Calculated properties

Neutral V_{Ba} in BaNbNiAs2 (I-4m2, #119) (25-atom supercell) was studied in PBEsol+DMFT, where its maximum dynamically screened moment of a d shell in the paramagnetic state equals 0.213 Bohr magnetons and its largest unscreened (instantaneous) d-shell local moment equals 1.749 Bohr magnetons.

Cu_{Si} in β-Y2Si2O7 (on 1 of 6 sublattice sites) was studied in PBEsol+DMFT, where its maximum dynamically screened moment of a d shell in the paramagnetic state equals 0.610 Bohr magnetons and its largest unscreened (instantaneous) d-shell local moment equals 1.043 Bohr magnetons.